{"formula": "monoclinic ordered In0.1Ga0.1Al0.8P0.8Sb0.2", "sg": "C2, no. 5", "xc": "HSE06", "remark": "doubtful: it includes the strain energy of another functional's geometry", "formation energy referenced to the Imm2 phases of InAl4P4Sb and GaAl4P4Sb [meV atom⁻¹]": 0.986}